With r²SCAN+rVV10, we obtain for initially bare rutile SnO2(110), after replacing 4.7 O per nm² by S (1.29 nm² cell) (remark: from a provisional projection; sensitive to the slab's thickness) a mean S-Sn ICOHP (added S bonded to 3 Sn) of -3.85 eV and a mean S-Sn bond order ICOBI (added S bonded to 3 Sn) of 0.59.